RPA@r2SCAN gives Ni6SiGe [Fm-3m] an energy relative to the composition-weighted average of Ni₃Si and Ni₃Ge in their Pm3̄m forms of 19.83 meV/atom.